Simulation summary

Within HSE06-D3(BJ)//r²SCAN+rVV10, the etch step (*Ge)SiCl3 → *GeCl + SiCl2(g) (SiCl2 leaving; once the site has reacted with 2 Cl2; Ge in place of two of the site's Si neighbours) on silicon (100)-(2×1) with a single chlorine on each dimer atom (1.18 nm² cell) (remark: r2SCAN+rVV10 missed its lab check on desorption; includes the strain of a crowded layer) is found to have an energy of reaction with the products at infinite separation of 1.39 eV and a desorption energy of the volatile product of 0.35 eV. Zr_C in carbon in Fd-3m, No. 227 (neutral) was studied in PBEsol (partly with r²SCAN force constants) + T-matrix and Boltzmann transport (remark: the same calculation in r2SCAN missed its lab check; from a small supercell, whose images affect the defect strongly), where its defect concentration giving ΔκL/κL,0 = −10% at 300 K equals 9.7e+17 per cm³ and its defect concentration giving ΔκL/κL,0 = −50% at 300 K equals 1.5e+19 per cm³. Zn at the Σ5 (310)[001] symmetric tilt grain boundary in fcc Cu (one solute atom per 0.81 nm²) was studied in GGA-PBEsol (remark: only its sign in r2SCAN was checked against measurements), where its ΔW_sep per solute atom (Rice-Wang), as-cleaved solute site, negative for embrittlement equals -0.07 eV. Within HSE, Va_N in 2H-aluminum nitride (charge 0, spin 1/2, about Cs symmetry, nucleus: Al with 3 N at 1.88 to 1.90 Å, with the most spin) (remark: the isotropic part lacks core polarization) is found to have an isotropic component of the aluminum-27 hyperfine interaction of 195 MHz and a b(²⁷Al) = (A∥ − A_iso)/2 of 15.2 MHz. Within PBE0-D3(BJ)//ωB97X-D3(BJ), the gas-phase dissociative ionization e⁻ + GeH2Me2 → GeH2Me⁺ + CH3 + 2 e⁻ (remark: not checked against measurements) is found to have a minimum energy thermochemically required for the reaction at 0 K of 10.59 eV. A surface Ge atom (bonded to 4 O and 2 F; 1.9 Å below the surface's top heavy atom; one of 6 alike) of surface-fluorinated rutile GeO2(110) (5.6 F_t and 5.6 F_br per nm²) was studied in HSE06 ΔSCF on r²SCAN+rVV10 geometries (remark: its lab check passed, but had no case like this; a 3p hole stands in for the 3d one), where its Ge 3d5/2 XPS binding energy on the vacuum scale with single-line experimental calibration equals 40.79 eV and its germanium 3d5/2 core-electron binding energy shift (ΔCEBE) from the same level in the substrate equals 0.76 eV. Within BEEF-vdW on rescaled rev-vdW-DF2 geometries, substitutional P at the Ti site 0.6 Å below the Si/Ti-terminated C54-TiSi2(131) surface (axes a < b < c, P relaxes off the site) (remark: the same calculation in rev-vdW-DF2 missed its lab check on pure metals; run without spin, though it may be magnetic; metastable, as the impurity lies lower away from the site) is found to have a formation energy of substitutional P at the Ti site relative to PH3(g) − 3/2 H2(g) and Ti(s) of 2.05 eV and a solute segregation energy (zero at the corresponding site 4.6 Å deep, negative where this site is more stable) of -1.56 eV. Within GGA-PBEsol, SrTiO3 (perovskite, 4 f.u. cell, 3 Ba in place of Sr) (lowest arrangement found, (110) film at 0% biaxial strain, space group Pm) (remark: not checked against measurements; for one orientation of the dopants) is found to have a wavenumber of the lowest-lying optic mode at the Brillouin-zone centre (20-atom cell, no LO–TO splitting) of 92 cm^-1 and a maximum optical phonon frequency at Γ (20-atom cell, LO–TO splitting neglected) of 781 cm^-1.